DFT results

According to r2SCAN+rVV10, an SnS-type monolayer of SnSe (at -2% biaxial strain, uniform polarization reversal at fixed lattice, s is the path length over all atoms) (remark: not checked against measurements) has a polar displacement of the metals along the armchair axis at s = 0.08 Å of 0.26 Å, a polar displacement of the metals along the armchair axis at s = 0.15 Å of 0.21 Å, a polar displacement of the metals along the armchair axis at s = 0.23 Å of 0.15 Å, a polar displacement of the metals along the armchair axis at s = 0.31 Å of 0.08 Å and a polar displacement of the metals along the armchair axis at s = 0.39 Å of 0.00 Å.